Computed values

[r2SCAN, on the structure from r2SCANh, of the electrons alone, at long wavelengths] BeScAlS4 in Pnma: refractive index in r2SCAN = 2.366, birefringence in r2SCAN = 0.108
[r2SCAN, on the structure from r2SCAN, of the electrons alone, at long wavelengths] Ag2Cd(CN)4 in C2/m: refractive index in r2SCAN = 1.779, birefringence in r2SCAN = 0.218
[r2SCAN, on the structure from HSEsol, of the electrons alone, at long wavelengths] NaCuHfS3 in Cmcm: refractive index in r2SCAN = 2.685, birefringence in r2SCAN = 0.701
[r2SCAN, on the structure from r2SCAN, of the electrons alone, at long wavelengths] YRhTe in F-43m: refractive index in r2SCAN = 3.869, birefringence in r2SCAN = 0.000
[r2SCAN, on the structure from r2SCAN+rVV10, of the electrons alone] Li3BN2 in P42/mnm: refractive index in r2SCAN = 1.911, birefringence in r2SCAN = 0.060
[r2SCAN, on the structure from r2SCAN+D4, of the electrons alone] AgAuPS3 in C2: refractive index in r2SCAN = 2.710, birefringence in r2SCAN = 0.220
[r2SCAN, on the structure from HSE06, of the electrons alone, at long wavelengths] Sr6Lu17AgO32 in Pm: refractive index in r2SCAN = 2.018, birefringence in r2SCAN = 0.056
[r2SCAN, on the structure from HSEsol, of the electrons alone, at long wavelengths] CdAlGeN3 in Cc: refractive index in r2SCAN = 2.294, birefringence in r2SCAN = 0.051